First-principles data

With r2SCAN meta-GGA, we obtain for Sc3AlN4 [C2/m] an Al-site bond length averaged over the 6 nearest neighbours of 2.141 Å.
With DFT (PBEsol), we obtain for Ba3Pd3Zn3AlSi2 [Cm] an Al-site bond length averaged over the 6 nearest neighbours of 2.560 Å.